Calculated properties

Li on Mg's site next to Na on Mg's site in MgO (space group Fm-3m) (charge -1, spin 1/2, about Cs symmetry, nucleus: Na with 6 O at 2.20 to 2.26 Å, part of the defect, 2.26 Å from the atom with the most spin) was studied in PBEsol on HSE06 geometries (remark: HSE06, which gave the structure, may spread the hole too far), where its sodium-23 electric quadrupole coupling constant eQV_zz/h equals 1.08 MHz and its net spin within the atom's Voronoi cell equals 0.001 electrons.